Computed values

## BiO(NO3) (Pcca), scheme: MBD-FI, parts: layers
HSE06+MBD-FI results
HSE06+MBD-FI exfoliation energy: 9.1 meV/Å²

## Na2Ge(OH)6 (No. 148), scheme: MBD-FI, parts: layers
HSE06+MBD-FI (on r2SCAN+rVV10's structures, with its gain from restacking) results
remark: unreliable with an alkali metal
HSE06+MBD-FI exfoliation energy: 28.5 meV/Å²

## NbPo2 (No. 194), scheme: MBD-FI, parts: layers
HSE06+MBD-FI (on r2SCAN+rVV10's structures, with its gain from restacking) results
HSE06+MBD-FI exfoliation energy: 20.9 meV/Å²

## Nb4S9 (No. 160), scheme: MBD-FI, parts: layers
HSE06+MBD-FI (on r2SCAN+rVV10's structures, with its gain from restacking) results
HSE06+MBD-FI exfoliation energy: 8.8 meV/Å²

## SbPO4 (P21/m), scheme: MBD-FI, parts: layers
HSE06+MBD-FI (on r2SCAN+rVV10's structures) results
HSE06+MBD-FI exfoliation energy: 23.1 meV/Å²

## VO2(IO3) (No. 7), scheme: MBD-FI, parts: layers
HSE06+MBD-FI (on r2SCAN+D4's structures) results
HSE06+MBD-FI exfoliation energy: 31.0 meV/Å²

## AlV2O6F·2H2O (C2/m), scheme: MBD-FI, parts: layers
HSE06+MBD-FI (on r2SCAN+rVV10's structures) results
HSE06+MBD-FI exfoliation energy: 45.8 meV/Å²

## LiHCO3 (No. 2), scheme: MBD-FI, parts: layers
HSE06+MBD-FI (on r2SCAN+rVV10's structures) results
remark: unreliable with an alkali metal
HSE06+MBD-FI exfoliation energy: 69.8 meV/Å²